Simulation summary

Crystal  Symmetry  System  Functional  Remark  Isotropic component of the boron-11 hyperfine interaction [MHz]  b(¹¹B) (A∥ = a + 2b) [MHz]
BN  No. 216  C–O complex (C_B–O_N), charge -1, spin 1/2, about Cs symmetry, nucleus: B with 4 N at 1.55 to 1.61 Å, 2.6 Å from the atom with the most spin, mean of 2 alike  HSE06  in a test radical the isotropic part was over 25% off the all-electron value  19.6  2.20